DFT results

HSE06 gives ZnCd2Al2S6 (P1) (fixed ZnCd2Al2Se6 cell) a calculated band gap of 2.8 eV.
rMS-RPBEl predicts that Nb3W5 (Im-3m) has a calculated band gap of 0.0 eV.
HSE06 gives NaHf2N3 (P-3m1) (-0.5% isotropic strain within the (0001) plane) a calculated band gap of 2.9 eV.
HSE06 gives Li3AgTe (P6_3/m) a calculated band gap of 0.0 eV.
WC predicts that In4Al2NSb5 (Pm) has a calculated band gap of 0.0 eV.
HSE06 predicts that Zn2Pb3S3Se2 (R-3m) has a calculated band gap of 0.6 eV.
HSE06 predicts that AlB2P3 (P3m1) (uniaxial strain ∥ [0001]: +1.5%) has a calculated band gap of 0.7 eV.
HSE06 gives Pb2Bi2STe4 (R3m) a calculated band gap of 0.6 eV.
HSE06 gives Ir2B3 (P6_3/mmc) a calculated band gap of 0.0 eV.
HSE06 predicts that PbAt2 (Cmc21) has a calculated band gap of 2.1 eV.
HISS predicts that MgCd2Sn2Se5 (R3m) (remark: doubtful) has a calculated band gap of 0.3 eV.
r²SCAN+rVV10 gives PbGe9 (I-4m2) a calculated band gap of 0.0 eV.